According to hybrid DFT (HSE06), a BaHCl(100) slab (space group #129) (8.8-Å-thick slab) has an electron affinity χ of 1.0 eV. According to DFT (PBEsol), a LaSi₂TaO₈(100) slab (space group #119) (10.3-Å-thick slab) has a specific surface energy of 0.5 J/m^2. According to vdW-DF-C09, a FeTi₂S₄(001) slab (space group #12) (10.1-Å-thick slab) has a calculated band gap of 0.0 eV. According to DFT (PBEsol), a Na₂Li₄InSb(101̄0) slab (space group #166) (4.2-Å-thick slab) has a mean nearest-neighbor separation of 2.820 Å, a film thickness (nucleus to nucleus) of 5.719 Å and a shortest interatomic distance d_min of 2.673 Å. At the DFT (PBE) level, a C40 NbSi₂(0001) slab (space group #180) (6.6-Å-thick slab) (remark: doubtful: it includes the strain energy of another functional's geometry) shows a specific surface energy of 2.2 J/m^2. According to revTPSS, Ge substituting for Ta in Ba2RuTaO6 (space group Fm-3m) (1 in 4) (remark: doubtful: it includes the strain energy of another functional's geometry) has a substitution energy E_sub of 5.3 eV. According to DFT (PBE), a neutral S self-interstitial (Sᵢ) in NaLuS₂ (space group #166) (calculated in a cell of 28 atoms) has a calculated largest energy gap near the Fermi level of 2.269 eV and a calculated occupied-unoccupied gap of 2.269 eV. According to DFT-LDA, Cd3HgSeTe3 (space group R3m) has an average volume per atom of 32 Å³ per atom.